DFT results

Tl2SnCd2Te4 (space group C2/m) was studied in HISS+SOC (remark: doubtful), where its effective mass of electrons equals 0.37 m_e.

monoclinic ZnBiS2Cl (space group C2/m) was studied in WC, where its effective mass of electrons equals 0.38 m_e.

In2GaP2As (space group Cm) was studied in PBEsol, where its effective mass of electrons equals 0.04 m_e.

tetragonal B2PN (space group P-4m2) was studied in PBEsol (remark: doubtful: the gap is so narrow that the bands may be inverted), where its effective mass of electrons equals 0.23 m_e.

monoclinic Cs2BaCaZnSe4 (space group Cm) was studied in r²SCAN, where its effective mass of electrons equals 0.32 m_e.

orthorhombic InZnRhO4 (space group Imma) was studied in AM05, where its effective mass of electrons equals 0.51 m_e.

Within rVV10, SnPb4Se4Te (space group R3m) (remark: doubtful) is found to have an effective mass of electrons of 0.12 m_e.

rhombohedral ordered Mg0.25Hg0.5Zn0.25Te (space group R3m) was studied in r²SCAN, where its effective mass of electrons equals 0.04 m_e.

monoclinic Na2Ni2PdSe4 (space group C2/m) was studied in HSE06, where its effective mass of electrons equals 0.47 m_e.

triclinic BeAg2HfTe3Se (space group P1) was studied in r²SCAN, where its effective mass of electrons equals 0.62 m_e.

Rb2K2Au4Se3S (space group Imm2) was studied in TASK, where its effective mass of electrons equals 0.46 m_e.

Zr3GeO8 (space group Pmmm) was studied in HSE06, where its effective mass of electrons equals 0.39 m_e.

Within SCAN+rVV10, Sn3Te2I2 (space group C2/m) is found to have an effective mass of electrons of 0.22 m_e.

Within OFR2, rhombohedral PbMgSSe (space group R3m) is found to have an effective mass of electrons of 0.29 m_e.

Within LDA, trigonal Al4NP3 (space group P3m1) is found to have an effective mass of electrons of 0.20 m_e.

Within r²SCAN, orthorhombic ordered Hg0.25Zn0.75Se0.75Te0.25 (space group Pmm2) is found to have an effective mass of electrons of 0.08 m_e.

Within TASK, cubic KNaBaSn (space group F-43m) is found to have an effective mass of electrons of 0.41 m_e.

Within PBEsol, monoclinic Bi2InO4F (space group C2/m) is found to have an effective mass of electrons of 0.47 m_e.

Within AM05, orthorhombic Rb2K3AgO2Te (space group Pmm2) is found to have an effective mass of electrons of 0.52 m_e.

Within HSE06, rhombohedral RbGaC2O6 (space group R-3) is found to have an effective mass of electrons of 0.99 m_e.

Within mTASK, tetragonal ordered Ga0.8Al0.2N (space group I-4) is found to have an effective mass of electrons of 0.21 m_e.

monoclinic ordered BiSeI0.5Br0.5 (space group Pm) was studied in r2SCAN+D3(BJ), where its effective mass of electrons equals 0.27 m_e.

Within PBEsol, triclinic ordered Mg0.5Cd0.5Se0.75S0.25 (space group P1) is found to have an effective mass of electrons of 0.13 m_e.

orthorhombic Sc2YN3 (space group Cmcm) was studied in HSE06, where its effective mass of electrons equals 0.25 m_e.

monoclinic TlSbF6 (space group C2/m) was studied in rMGGAC (remark: doubtful), where its effective mass of electrons equals 0.78 m_e.

Within PBEsol, NaTlCdS2 (space group C2/m) is found to have an effective mass of electrons of 0.23 m_e.

monoclinic In2ZrF6 (space group C2/m) was studied in PBEsol (remark: doubtful), where its effective mass of electrons equals 2.52 m_e.

Within rVV10, orthorhombic BaTeI (space group Immm) is found to have an effective mass of electrons of 0.32 m_e.

tetragonal K2TeO4 (space group I4/mmm) was studied in LAK, where its effective mass of electrons equals 0.58 m_e.

Al4TiSnO10 (space group Amm2) was studied in PBEsol, where its effective mass of electrons equals 4.30 m_e.

hexagonal CsBeAs (space group P6_3/mmc) was studied in vdW-DF3-opt1, where its effective mass of electrons equals 0.29 m_e.

triclinic ordered Mg0.5Cd0.5SnPAs (space group P1) was studied in MGGAC, where its effective mass of electrons equals 0.14 m_e.